| Compound | Symmetry | Case | Functional | Remark | Result |
|---|---|---|---|---|---|
| an extra B atom in amorphous Ti35Al15N50 | - | in one cell, at the most stable site, with nearby atoms N 1.52, Al 2.17, Ti 2.28, Ti 2.45, Ti 2.56, Ti 2.57, Ti 2.67 Å away | DFT (r2SCAN) | a most stable site has a host atom moved to another place, and a lower one may have been missed; a learned potential made the glass | lowest of the three local vibrational mode (LVM) frequencies of B in the frozen host 401 cm-1; rigid-host ν_vib(B) for the middle of the three modes 553 cm-1; highest of the three B vibrational frequencies with host atoms fixed 712 cm-1 |
| ZrHfO4 | Pc, #7 | (W_Hf–H_i) defect complex, net spin 1 μB at charge -2 and 0 μB at charge -3, in a metastable form at charge -3 | DD-r2SCAN | the host also self-traps holes; such values missed their lab check | vertical emission energy for radiative hole capture at charge state -3 4.95 eV |
| C | Fd-3m | Zn on C's site, charge 0, spin 1, about C2v symmetry, nucleus: Zn with 4 C at 1.78 to 1.84 Å, part of the defect, 1.84 Å from the atom with the most spin | DD-PBE0 on HSE06 geometries | - | quadrupole coupling constant of ⁶⁷Zn -75.0 MHz; spin-up minus spin-down electron count in the atom's Voronoi cell 0.249 electrons |
| B3 AlAs | - | Cr_Al, in its lowest form at each charge | DD-r2SCAN | not checked against measurements | (0/-1) thermodynamic transition level above the valence band edge 1.19 eV; pressure coefficient of the (0/-1) transition level relative to the valence band maximum 21 meV/GPa; rate of change with pressure of EC − ET for the (0/-1) level -39 meV/GPa |
| F-substituted rutile GeO2(110) (initially bare, 5.6 O/nm² replaced, 2 F per O) | - | 1.07 nm² cell | RPBE//r2SCAN+rVV10 | sensitive to the slab's thickness | ΔV_vac relative to the unmodified surface, referenced to the bulk-like potential in the slab interior 1.36 eV |
| a-InGaO (In:Ga = 1:1) | - | O atom (neighbours Ga at 1.82 Å (which has 4 O), Ga at 2.01 Å (5 O), In at 2.16 Å (6 O), In at 2.20 Å (7 O)), defect-free, quenched sample 8, 1 eV broadening, energy scale calibrated to ZnO's measured peak | r2SCAN with a full core hole | such values missed their lab check; a learned potential made the glass | photon energy at which the O K-edge absorption cross section first reaches 0.25 Mb 532.69 eV; spectral centroid Ec of the oxygen K-edge absorption in the range 528 to 548 eV 538.96 eV; O K-edge XANES peak energy (peak 1 of 2) 534.4 eV; O K-edge XAS peak position (peak 2 of 2) 538.3 eV |
| vacant O site near the interface of (001)-oriented monoclinic ZrO2 on amorphous SiO2 | - | 1.8 Å into the monoclinic ZrO2 from interface 2, at a site bonded to 3 Zr | HISS | one site in one model; shallow levels aren't counted | favored charge state at EF = EV of monoclinic ZrO2 2 e; stable charge state at EF = E_CBM of monoclinic ZrO2 -1 e |
| (V_N + H) near the interface of polar-oriented GaN with overlying SiO2 | - | 1.3 Å into the GaN from interface 1, the Ga face, (0001), of GaN against SiO2 | TASK | one site in one model; includes a wider rearrangement of the stack; its depth differs with its charge; the same calculation in HSE06 missed its lab check | thermodynamic charge-state transition energy (+2/0) from the valence band top of GaN 1.60 eV |